Computed values

When pseudomorphic titanium on aluminum (100) is calculated with rev-vdW-DF2 (remark: the same calculation in r2SCAN+rVV10 missed its lab check on wetting), the energy per atom to add monolayer 1 from the unstrained bulk metal (negative if it wets) is 0.24 eV, the energy per atom to add monolayer 2 from the unstrained bulk metal is -0.20 eV, the energy per atom to add monolayer 3 from the unstrained bulk metal is 0.03 eV, the change in surface energy from the first monolayer, against the bulk metal is 0.47 J/m², the binding energy per atom of the first monolayer against free atoms (positive if bound) is 5.14 eV and the energy per atom to bury the first monolayer under the substrate's top layer is -0.93 eV.
When pseudomorphic Ru on V(110) is calculated with DFT (PBEsol) (remark: the same calculation in r2SCAN+rVV10 missed its lab check on wetting), the energy per atom to add monolayer 1 from the unstrained bulk metal (negative if it wets) is -0.23 eV, the energy per atom to add monolayer 2 from the unstrained bulk metal is 0.61 eV, the energy per atom to add monolayer 3 from the unstrained bulk metal is 0.30 eV, the change in surface energy from the first monolayer, against the bulk metal is -0.60 J/m², the binding energy per atom of the first monolayer against free atoms (positive if bound) is 8.00 eV and the energy per atom to bury the first monolayer under the substrate's top layer is 0.14 eV.
We ran DFT (PBEsol) on a nickel film strained to the in-plane lattice constant of bare, titanium-terminated TiN(111) (remark: the same calculation in r2SCAN+rVV10 missed its lab check on wetting; the slab's magnetism may be an artefact) and found that its energy per atom to add monolayer 1 from the unstrained bulk metal (negative if it wets) is -0.12 eV, its energy per atom to add monolayer 2 from the unstrained bulk metal is 0.91 eV, its energy per atom to add monolayer 3 from the unstrained bulk metal is 0.48 eV, its change in surface energy from the first monolayer, against the bulk metal is -0.25 J/m² and its binding energy per atom of the first monolayer against free atoms (positive if bound) is 5.58 eV.
When pseudomorphic Mo on bare WC(0001), ending in W is calculated with rev-vdW-DF2 (remark: the same calculation in r2SCAN+rVV10 missed its lab check on wetting), the energy per atom to add monolayer 1 from the unstrained bulk metal (negative if it wets) is 0.40 eV, the energy per atom to add monolayer 2 from the unstrained bulk metal is 0.05 eV, the energy per atom to add monolayer 3 from the unstrained bulk metal is 0.32 eV, the change in surface energy from the first monolayer, against the bulk metal is 0.88 J/m² and the binding energy per atom of the first monolayer against free atoms (positive if bound) is 6.36 eV.